{"compound": "zincblende GaN", "system": "(110) slab, thickness t = 9.7 Å", "method": "LAK", "conduction band minimum below the vacuum level [eV]": 4.08, "measured": "GaN (wurtzite, P63mc): electron affinity 4.1 eV (298 K)"}
{"compound": "SrH2", "system": "(001) surface slab, approximately 14 Å thick, with Br on the outermost H sites", "method": "DFT (PBE)", "conduction band minimum below the vacuum level [eV]": 2.63}